Simulation summary

According to PBE, Se substituting for N in Ga4P3N (P-43m) (1 in 4) has a density of states within about 0.4 eV of the Fermi energy of 0.083 states/eV per atom.

At the r²SCAN level, a sheet of CdGeSe2 (R3m) (1 layer) (remark: doubtful: it includes the strain energy of another functional's geometry) shows a formation energy of -0.22 eV atom⁻¹.